Q: What does r²SCAN+rVV10 give for a Pd_i center in CdI2-type HfS2 (remark: this charge state isn't settled)?
A: The nearest-neighbour distance d_NN of Pd (neighbour: S), charge +2 is 2.53 Å.